Computed values

| compound | symmetry | system | functional | remark | result |
|---|---|---|---|---|---|
| Ta2CSi | R-3m | - | PET-OMat-S (machine-learned potential) | without LO-TO splitting | highest Γ-point phonon frequency 668 1/cm |
| ordered Ta<sub>0.25</sub>Nb<sub>0.75</sub>Co<sub>2</sub> | P-4m2 | - | PBE | - | volume 13 Å³/atom |
| HfSi<sub>4</sub>Ta<sub>3</sub> | Pmma | - | PBE | doubtful: it includes the strain energy of another functional's geometry | ΔE<sub>f</sub> -0.3 eV/atom |
| ordered Si<sub>0.5</sub>Ge<sub>0.25</sub>Sn<sub>0.25</sub> | P3m1 | uniaxial [11-20] strain of +0.75% | r2SCAN | - | strain energy per atom 0.466 meV per atom; uniaxial stress (+ tensile, − compressive) 0.891 GPa |